r2SCAN run on reduced-density amorphous InGaZnO4 (ρ = 4.75 g cm⁻³), Zn atom (bonded to 4 O; 3.83 Å from the defect) at an O vacancy holding one H (charge +1; as H on metal; the missing O was bonded to 2 In and 1 Ga; nearest metals Ga at 1.7 Å, In at 2.0 Å, In at 2.4 Å, Ga at 3.3 Å and Zn at 3.8 Å) (remark: such values missed their lab check; a learned potential made the glass) finished: quadrupole coupling C_Q of ⁶⁷Zn = -27.4 MHz, field-gradient asymmetry η = 0.59